Calculated properties

Calculations on P incorporated on the Si sublattice adjacent to Ge incorporated on the Si sublattice in β-silicon nitride (charge -1, atom: N with 1 Si at 1.73 Å, 1 P at 1.74 Å and 1 Ge at 1.83 Å, 1.7 Å from the defect) with HSE06 ΔSCF on r2SCAN geometries (remark: such values missed their lab check) yield a nitrogen 1s core-electron binding energy minus its value at the same site in the defect-free lattice of -0.46 eV and a N 1s BE shift referenced to the mean over N sites in the pristine host of -0.36 eV.

Calculations on an N atom (in C8H24N4Zr; bonded to 2 C and Zr; one of 3 alike) of reacted Zr(NMe2)4 (split into C6H18ClN3Zr (with Cl from the slab, with no bond to the surface) and C2H6N (on Si)) on Si(100)-(2×1), with one Cl on each dimer atom (coverage 0.85 per nm²) with PBEsol ΔSCF on r2SCAN+rVV10 geometries (remark: not checked against measurements; other products may be lower) yield a N 1s core-level shift relative to N bonded to 2 C and Zr in gas-phase Zr(NMe2)4 of 0.12 eV.

Calculations on an N atom (in C9H24N3Zr; bonded to 2 C and Zr; N-C 1.45 to 1.47 Å, N-Zr 2.12 Å) of reacted Zr(NEtMe)4 (split into C9H24N3Zr (on O and Si) and C3H8N (on Si)) on dried non-crystalline SiO2 with strained, surface-exposed Si and free OH at an areal density of 1.4 nm⁻² (coverage = 0.69/nm2) with r2SCAN ΔSCF on r2SCAN+rVV10 geometries (remark: not checked against measurements; one small patch, and a learned potential made the glass; the surface is metastable, as it has a lower form; other products may be lower) yield a shift in nitrogen 1s binding energy from that of nitrogen bonded to 2 C and Zr in gaseous tetrakis(ethylmethylamino)zirconium of -0.32 eV, an initial-state part of the N 1s shift (relative to N bonded to 2 C and Zr in gaseous Zr(NEtMe)4) of 0.39 eV and a final-state (screening) part of the N 1s shift (relative to N bonded to 2 C and Zr in gaseous Zr(NEtMe)4) of -0.71 eV.

With r2SCAN ΔSCF on r2SCAN+rVV10 geometries, we obtain for an N atom (in C9H24HfN3; bonded to 2 C and Hf) of the adsorbed product of the step Hf(NEtMe)4 → Hf(NEtMe)3* + NEtMe* on pristine α-Al2O3(0001) (coverage = 0.73/nm2) (remark: not checked against measurements; the product may have lower forms) a ΔBE(N 1s) relative to N bonded to 2 C and 1 Hf in Hf(NEtMe)4(g) of -0.14 eV, an initial-state N 1s binding energy shift with respect to N bound to 2 C and Hf in gaseous TEMAH of 0.65 eV and a contribution of final-state effects to the N 1s XPS shift relative to nitrogen bonded to 2 C and Hf in gaseous tetrakis(ethylmethylamido)hafnium of -0.79 eV.

Calculations on an N atom (bonded to 2 C and Hf) of intact adsorbed HfCp(NMe2)3 on clean amorphous InGaZnO4 surface (coverage = 0.86/nm2) with HSE06 ΔSCF on r2SCAN+rVV10 geometries (remark: not checked against measurements; one small patch, and a learned potential made the glass) yield a N 1s core-level shift relative to N bonded to 2 C and one Hf in gas-phase CpHf(NMe2)3 of 0.60 eV.

With HSE06 ΔSCF on r2SCAN+rVV10 geometries, we obtain for an N atom (in C2H7AlN; bonded to 2 H and Al; accepting 2 H bonds from N, donating an H bond to N) of the adsorbed product of the step N-AlEt2* + NH3 → N-AlEt(NH2)* + C2H6 (earlier: AlEt3 monomer binds at N-H and loses Et as C2H6) on AlN(10-10) with one NH2 on each surface Al atom and one H on each surface N atom (coverage = 1.08/nm2) (remark: not checked against measurements; the product may have lower forms) a N 1s binding energy shift relative to N bonded to 3 H in gas-phase NH3 of -3.84 eV.

With r2SCAN ΔSCF, we obtain for Ge on Ga's site next to interstitial N in wurtzite GaN [P63mc] (charge 0, atom: N with 1 Ge at 1.90 Å and 3 Ga at 1.98 to 1.99 Å, 1.9 Å from the defect) (remark: such values missed their lab check) a N 1s core-level shift relative to the perfect crystal of 0.48 eV, an initial-state component of the nitrogen 1s XPS chemical shift, referenced to the defect-free host of 0.56 eV and a core-hole screening component of the nitrogen 1s XPS chemical shift vs. the defect-free crystal of -0.08 eV.

With PBEsol ΔSCF on r2SCAN+rVV10 geometries, we obtain for an N atom (in C6H17N2OZr; bonded to 2 C and Zr, and to Zr of the surface) of the adsorbed product of the step O-Zr(NEtMe)3* + H2O → O-Zr(NEtMe)2(OH)* + HNEtMe (earlier: Zr(NEtMe)4 binds at O-H and loses NEtMe as HNEtMe) on hydroxylated monoclinic ZrO2(-111), with 4.5 bridging OH per nm² (coverage 0.75 per nm²) (remark: not checked against measurements; the product may have lower forms) a shift in nitrogen 1s binding energy from that of nitrogen bonded to 2 C and Zr in gaseous tetrakis(ethylmethylamino)zirconium of 0.04 eV.